Simulation summary

compound; theory; remark; standard deviation over sites of the lowest single-hop barrier (charge -2, the spare oxide ion moves on) [eV]
O_i in low-density a-InGaZnO4 (ρ = 5.53 g/cm³); r2SCAN meta-GGA; "a learned potential made the glass; not checked against measurements; it may sooner change its charge at some sites; a lower hop is often missed"; 0.33